First-principles data

We ran DFT-HSE06 on a Mn interstitial (Mn_i) in c-boron nitride (remark: a lower state may be missing; a charge may not be stable; this method missed its lab check on levels) and found that its photoluminescence linewidth at 300 K for recombination of a valence-band hole with the defect in charge state 0 is 0.67 eV.
When Cu replacing Al (Cu_Al) in GaAl3P4 (P-43m) (chemically ordered alloy) is calculated with DFT-HSE06 (remark: this method missed its lab check on levels), the PL band width W(300 K) for electron capture by the -1 state is 0.25 eV.